crystal; space group; case; method; remark; result
YLa3O6; #187; neutral O vacancy (V_O), cell size N_atoms = 30; DFT-r2SCAN; -; "mean outward NN displacement Δr around the defect 0.095 Å; maximum host-atom displacement 0.175 Å"
ScAsS; P4/nmm; (100) surface, 9.1 Å film; DFT-HSE06; doubtful; WF 5.2 eV
CdK2Rb2P2; #166; -; DFT-r2SCAN; -; V/N 38 Å³/atom
Ti3Pt2NiSi3; P3m1; -; DFT-HSE06; -; "a-axis lattice constant 4.066 Å; cell parameter along the c axis 9.963 Å"
HfMgAs2; #166; (10-10) surface plane, 6.6 Å thick film; DFT-r2SCAN; -; computed band-gap energy 0.0 eV
Cd2Mg2CsAs3; #115; -; DFT-HSE06; -; "computed largest Eg near the Fermi energy 1.452 eV; computed gap between the highest occupied and lowest unoccupied levels 1.452 eV"
Mg2PbMnO6; R3; Ta substituting for Pb, 1 in 4; DFT-PBEsol; -; "total spin moment ms of the cell 11 μB; largest local magnetic moment (spin contribution) 2.372 μB"
Na2K2SSe; #99; neutral K self-interstitial (K_i), 24-atom cell, chemical potentials of the pure elements; N12; doubtful: it includes the strain energy of another functional's geometry; energy of formation 2.2 eV
η-carbide-type Cu2Ti4O; -; -; DFT (LDA); -; "average DOS within approximately ±0.4 eV of the Fermi level 0.974 states/eV per atom; spin polarization ratio near the Fermi energy -0.76 %; largest local magnetic moment (spin contribution) 0.050 μB"
Sn3Ag2Au3; #193; (11-20) surface plane, 8.2 Å thick film; WC; doubtful: the cells may differ in a second way, such as a distortion that only some of them made, so their differences needn't come from the stated change; average DOS within approximately ±0.2 eV of the Fermi level 0.329 states/eV per atom
Sn2Co; #140; substitutional Nb impurity at the Sn site (Nb_Sn), 1/16 substitution; TM; doubtful: it includes the strain energy of another functional's geometry; ΔE_sub 0.5 eV
AlGa4P3Sb2; #8; (010) surface plane, 8.1 Å thick film; PET-OMat-S (machine-learned potential); -; specific surface energy 0.6 J/m^2
Ru2Ba3O7; #139; neutral Ru vacancy (V_Ru), cell size N_atoms = 24; DFT-r2SCAN; -; "mean outward NN displacement Δr around the defect 0.203 Å; maximum host-atom displacement 0.364 Å"
VCl3; #12; 2D sheet, 1L nanosheet; r²SCAN+D3(BJ); doubtful; magnetization M 0.5 Bohr magnetons per atom
Nb2Ta2HfC5; #12; (100) surface plane, 10.6 Å thick film; DFT-HSE06; doubtful; WF 3.8 eV
Cu2Hf; #139; (110) surface plane, 11.5 Å thick film; DFT-r2SCAN; -; specific surface energy 1.6 J/m^2
PtCoZr4; #97; (100) surface plane, 6.5 Å thick film; DFT-HSE06; -; computed band-gap energy 0.0 eV
Hf3ZrN; Pm-3m; C substituting for N, 1 in 8; DFT-HSE06; -; average DOS within approximately ±0.4 eV of the Fermi level 0.742 states/eV per atom
SnGe2Si5; #111; -; PET-OMAD-S (machine-learned potential); -; V/N 22 Å³/atom
RhLa2CaS2O4; #2; -; DFT-r2SCAN; -; "mass per unit volume 5.328 g/cc; average nearest-neighbour interatomic distance 2.203 Å; a-axis lattice constant 5.716 Å; unit-cell parameter b 6.109 Å; cell parameter along the c axis 6.113 Å; average nearest-neighbor distance for oxygen atoms 2.029 Å"
CsRb4F5; C2/m; (010) surface, 4.0 Å film; DFT-PBEsol; -; specific surface energy 0.3 J/m^2
LiO2Cl; -; S substituting for Cl in a sheet, 1 in 8; DFT-PBEsol; doubtful; computed largest Eg near the Fermi energy 1.448 eV
Sr2Ca2Mg2P2BiSb; #8; -; PBEsol+D3; -; hole effective mass (harmonic mean over directions) 0.335 m₀
Nb2Ta; #65; (010) surface plane, 20.8 Å thick film; r²SCAN+SOC; -; average DOS within approximately ±0.2 eV of the Fermi level 1.370 states/eV per atom